- YAG (Y<sub>3</sub>Al<sub>5</sub>O<sub>12</sub>) (Ia-3d, No. 230), Se substitutional on O (Se<sub>O</sub>): HSE06 hybrid DFT (remark: a further charge may be stable) lowest stable charge 0.00 e